Calculated properties

trigonal ordered Ge0.25Si0.75O2 in P3221, O_i defect, in the growth that favours it most
functional: r2SCAN with HSE06 band edges
energy of formation for net charge +2 with the electron chemical potential at the VBM: 2.38 eV
energy of formation for net charge +1 with the electron chemical potential at the VBM: 1.83 eV
energy of formation for net charge 0 with the electron chemical potential at the VBM: 3.22 eV
energy of formation for net charge -1 with the electron chemical potential at the VBM: 6.87 eV
energy of formation for net charge -2 with the electron chemical potential at the VBM: 11.50 eV

Ba4WN4Cl2 in P21/m, (100) surface, ending in half a plane of Ba over N, from the bulk band edges
functional: r2SCAN+rVV10
electron affinity: 0.3 eV

monoclinic Ni3Ge4 (0 1 0) in C2/m, outermost layer Ni3Ge4, subsurface Ni3Ge4
functional: DFT-r2SCAN
vacuum work function: 4.8 eV

Cu2HgSiSeS3 in Pmn21, random alloy
functional: DFT-HSE06
calculated bowing constant of the band gap: 0.07 eV